compound	space group	system	theory	remark	result
CaGe₂S₃	I4/mmm, tetragonal	-	DFT (PBEsol)	-	lowest ω_opt(Γ) (< 0 if imaginary) -110.8 cm⁻¹
ZrCrSi₄C₆	Pmm2, orthorhombic	uniaxially strained by -3% along [001]	DFT (PBEsol)	-	volume per atom 11.1 Å^3/atom
Mn₆BGe₂	P6̄2m, hexagonal	-	DFT (LDA)	-	DOS within ~0.2 eV of EF 1.319 states/eV per atom; spin polarization ratio near the Fermi energy -6.35 %; highest spin magnetic moment among all atomic sites 2.572 Bohr magnetons
Ru₂PdNiSiGe₃	Cm, monoclinic	-	N12	-	computed band-gap energy 0.00 eV
Hf2ZrSnS8	P-1	P-1 order	r²SCAN+D3(BJ)	doubtful	electron effective mass m* 0.52 m_e
L12 Fe₃Ga	-	uniaxially strained by -1.5% along [111]	MACE-MPA-0 (machine-learned potential)	-	E(ε) − E(0) 2.079 meV per atom; applied uniaxial stress (σ > 0 for tension) -3.654 GPa
CaAuGa6	P4/mmm	at 15 GPa	vdW-DF3-opt2	-	DOS within ~0.2 eV of EF 0.200 states/eV per atom
Ir₂NiCuAl₄	Amm2, orthorhombic	-	DFT (LDA)	-	DOS within ~0.2 eV of EF 0.311 states/eV per atom